Simulation summary

| Compound | Symmetry | System | Functional | Remark | Result |
|---|---|---|---|---|---|
| B2 YbZn | Pm-3m | Li<sub>Zn</sub> center, 1 in 16 | OFR2 | doubtful | near-Fermi-level density of states (DOS, window half-width ≈ 0.4 eV) 0.566 states/eV per atom |
| HfSn<sub>2</sub>Se<sub>6</sub> | P-31m | freestanding sheet, 2 layers | DFT-PBEsol | - | E<sub>vac</sub> − E<sub>VBM</sub> 6.09 eV |
| AlB<sub>2</sub>P<sub>2</sub>As(100) slab | C2 | 5.1 Å film | HSE12s+SOC | - | E<sub>vac</sub> − E<sub>VBM</sub> 5.44 eV |
| Mo4P3As5 | Cm | Se substituting for As (site 3 of 5), 1 in 15 | DFT-r2SCAN | - | near-Fermi-level density of states (DOS, window half-width ≈ 0.4 eV) 0.350 states/eV per atom |